Computed values

At the r2SCAN+SOC level, holes in the valence band of monoclinic potassium hexachlorostannate(IV) shows a max. power factor/τ (T = 600 K) of 21 ×10¹⁰ W/(m K² s) and a max. power factor/τ (T = 900 K) of 22 ×10¹⁰ W/(m K² s).

At the G0W0 and the Bethe-Salpeter equation, for the lowest exciton, which may be dark or indirect level, orthorhombic PbVO₂(SeO₃)F in Pbca (on the r2SCAN structure) shows a theoretical optical band gap of 3.06 eV. Experiment gives PbVO2(SeO3)F (orthorhombic) a band gap of 2.69 eV.

At the r²SCAN level, LuTaO4 in I41/a shows a hole polaron effective mass of 9.9 m0.

At the r²SCAN level, the 197Au Mössbauer parameters of tetragonal Fe₂RhAu in P4/mmm shows a quadrupolar splitting for Au of 1.21 mm/s, a gold electric field gradient (Vzz) of 11.4 ×10²¹ V/m² and an EFG asymmetry parameter η at the Au site of 0.00.

At the r2SCAN+rVV10 level, rhombohedral Tl₃Ce₃VSe₈ in R-3m shows an average Bader volume per Tl atom of 31.8 Å³, an average Bader volume per Ce atom of 20.6 Å³, an average Bader volume per V atom of 11.6 Å³ and an average Bader volume per Se atom of 34.6 Å³.

According to HSE06, the Hf–N complex (Hf_Al–N_O) in rhombohedral perovskite lanthanum aluminum oxide (remark: shallow levels aren't counted) has a most negative stable charge state of 0 e.

At the r2SCAN+rVV10 with HSE06 band edges level, the rhombohedral GeSb₂Te₄(0001)/monoclinic ZrSe₃(001) interface (remark: this method missed its lab check) shows a barrier height for electrons going from the substrate to the film of 0.11 eV.

At the r²SCAN level, tetragonal Ti₂PdPtZn₄ in P-4m2 shows a platinum electric field gradient (Vzz) of -1.13 ×10²¹ V/m².